alpha-quartz silicon dioxide, silicon-site technetium, net magnetization 2 μB (q = +1), 1 μB (q = 0); hybrid DFT (HSE06) (remark: the spin is unsure; such barriers missed their lab check, and real ones can be far lower); Marcus barrier height for electron trapping at the defect with charge +1 2.13 eV; ΔE_b for hole capture, q = 0 (classical, from potential energy curves along the configuration coordinate) 1.42 eV; E_b (Marcus), hole capture, q = 0 1.05 eV
4H-SiC (space group P63mc), P on Si's site next to a vacancy of C, on the quasi-cubic site of C and the quasi-cubic site of Si, net spin 0 μB at charge +1 and 1 μB at charge 0, in a metastable form at charge +1; DFT (r2SCAN) (remark: the carrier changes its orbital on the way; such barriers missed their lab check, and real ones can be far lower); Marcus barrier height for electron trapping at the defect with charge +1 0.12 eV; ΔE_b for hole capture, q = 0 (classical, from potential energy curves along the configuration coordinate) 1.25 eV; E_b (Marcus), hole capture, q = 0 0.67 eV